Calculated properties

M-type GdTaO4 in C2/c, Pt substituting for Ta, 1 in 4 by HSE06 -> calculated max. energy gap near EF 1.945 eV, calculated highest occupied to lowest unoccupied eigenvalue gap 1.453 eV, total magnetic moment per cell 29 Bohr magnetons, maximum local spin moment 6.943 Bohr magnetons
Bi1 S2 Sb5 Se4 Te3 in P1 by PET-OMat-S+D3(BJ) (machine-learned potential) -> atomic volume 28 Å^3/atom
C2 N1 O3 Ti6 in C2/m, neutral vacant C site (Va(C)), 36-site supercell, all Δμ = 0 relative to the elemental phases by HSE06 (remark: doubtful: it includes the strain energy of another functional's geometry) -> formation energy 2.8 eV
Fe1 Ga1 Rh1 Ru1 in F-43m, (110) face, t_film = 4.2 Å by PBEsol+DMFT -> calculated E_gap 0.0 eV
Au1 Ni2 Sn4 in R-3m, Zn replacing Ni (Zn(Ni)), 1 out of 8 by r2SCAN+rVV10 (remark: doubtful) -> substitution energy E_sub 1.0 eV
C2 Hf3 Si1 in P63/mmc, neutral vacant Si site (Va(Si)), 36-site supercell, all Δμ = 0 relative to the elemental phases by HSE06 (remark: doubtful: it includes the strain energy of another functional's geometry) -> formation energy 2.1 eV
Ga4 In2 Se1 Te5, isolated sheet by r2SCAN (remark: doubtful) -> conduction band minimum below the vacuum level 3.5 eV
Cr2 Fe1 Mn1 Mo2 in C2/m by HSE06 -> calculated E_gap 0.0 eV
barium calcium tungsten oxide in Fm-3m, (110) face, t_film = 8.9 Å by r2SCAN+rVV10 -> γ_surf 1.3 J/m2
ordered InTe0.5S0.5 in Pmn21, (110) face, t_film = 9.4 Å by HSE06 -> IP 5.3 eV
Ir2 Mo1 in Pnma, (100) face, t_film = 9.5 Å by PBEsol -> calculated E_gap 0.0 eV
Co3 Fe4 Ni2 Pt1 in P4mm, (110) face, t_film = 6.0 Å by PBEsol -> WF 5.0 eV
4Hb-TaSe2 in P63/mmc, Lu substituting for Ta (site 2 of 2), 1 in 12 by HSE03 -> density of states N(E) averaged over approximately EF ± 0.4 eV 0.455 states/eV per atom
K2 Pb1 S1 Se1 in P-1, neutral antisite S on the Se sublattice (S(Se)), 30-site supercell, all Δμ = 0 relative to the elemental phases by HSE06 -> formation energy 0.1 eV
O4 Sc2 Zn1 in R3m, F replacing O (F(O)) (site 2 of 4), 1 out of 16 by r2SCAN -> substitution energy E_sub 1.7 eV
Ni2 P3 Ti4 in Amm2, (010) face, t_film = 21.4 Å by HSE06 (remark: doubtful: the smearing may have much effect on the result) -> WF 3.6 eV
CsVI3 in P63/mmc, neutral V interstitial, 30-atom cell, from the pure elements by PET-OMat-S+D3(BJ) (machine-learned potential) (remark: not the ground state) -> formation energy 2.8 eV
Ag2 La1 Zn1 in R-3m, (11-20) face, t_film = 11.4 Å by EV93 -> WF 3.1 eV
TiIrPdCu in F-43m by TASK -> density of states N(E) averaged over approximately EF ± 0.2 eV 0.281 states/eV per atom, mean Fermi speed 4.438 10⁵ m/s
Ag1 Cd1 Cu1 Se4 Sn1 in I-4, S replacing Se (S(Se)), 1 out of 20 by HSE06 (remark: doubtful: it includes the strain energy of another functional's geometry) -> substitution energy E_sub 0.0 eV
AgInSn in R3m, (11-20) surface, 5.0 Å film by r2SCAN+SOC (remark: doubtful: it includes the strain energy of another functional's geometry) -> γ_surf 0.4 J/m2
Ba1 Ru4 Sb12 in Im-3, Mn replacing Ru (Mn(Ru)), 1 out of 8 by PBEsol -> substitution energy E_sub 0.5 eV
ordered In0.5Ga0.5Se in C2/m, isolated sheet, 2L by HSE06+D3 -> conduction band minimum below the vacuum level 4.0 eV
Ga3 Se4 in P-43m, neutral C at an interstitial site (C(i)), simulation box of 28 atoms by TM -> density of states N(E) averaged over approximately EF ± 0.4 eV 0.269 states/eV per atom
Cu2 Sc3 Zn1 in P-3m1, neutral vacant Sc site (Va(Sc)) (next to 4 Cu and 4 Zn), 36-site supercell, all Δμ = 0 relative to the elemental phases by MACE-MPA-0 (machine-learned potential) -> formation energy 2.0 eV
Bi1 La1 O2 Se1 in P21/m, (110) face, t_film = 10.3 Å by LAK -> calculated lowest direct band-gap energy E_dir 2.504 eV
ordered Ta0.25Nb0.75P in P1, neutral vacant Nb site (Va(Nb)) (site 3 of 4), 32-site supercell, all Δμ = 0 relative to the elemental phases by HSE06 (remark: doubtful: it includes the strain energy of another functional's geometry) -> formation energy 5.4 eV
MoPd5 in Cmmm, (010) surface, 5.8 Å film by MS-B86bl -> density of states N(E) averaged over approximately EF ± 0.2 eV 1.065 states/eV per atom
Ba2TiSnO6 in P4/mmm by PBEsol -> Hill shear modulus 105.8 GPa, Young's modulus (Voigt–Reuss–Hill average) 261.7 GPa, C11 312.3 GPa, C12 89.90 GPa, C13 98.64 GPa, C33 294.3 GPa
CrB-type YGe, (110) face, t_film = 15.8 Å by HSE06 -> calculated E_gap 0.0 eV; vs observed: bulk YGe (Cmcm): band gap = 0 eV (metallic, no gap)
Sc4AgCu in P4/mmm, (110) surface, 6.9 Å film by r2SCAN -> spin polarisation near the Fermi level 4.45 %
ordered Ba0.5Sr0.25Ca0.25 in P4mm, (110) face, t_film = 13.5 Å by HISS+SOC -> density of states N(E) averaged over approximately EF ± 0.2 eV 1.136 states/eV per atom